- LiRu2Si(210) slab (space group Fm-3m): r²SCAN work function 3.69 eV
- Fe7Co2(11-20) slab (space group P-3m1): r²SCAN work function 4.90 eV
- monoclinic Cr3S4(20-1) slab: r²SCAN work function 4.73 eV
- Pd3Te4(0001) slab (space group P-3m1): r2SCAN+rVV10 work function 4.84 eV